neutral complex [La(C4H3O6)(H2O)6] in water, tricapped trigonal prismatic, singlet, ligand bound by 1 alcohol O, 1 alcohol OH and 1 carboxyl O, protonated at coordinated alcohol O; ligand, in any protonation state: L-tartrate by B3LYP-D4/C-PCM with no outer waters → length of the La–O bond to the ligand's alcohol group 2.396 Å, La–O coordination distance for the bound carboxyl group 2.633 Å, bond length between lanthanum and the ligand's alcohol OH 2.744 Å, shortest bond distance between lanthanum and an aqua ligand 2.657 Å, largest La–Ow bond distance 2.719 Å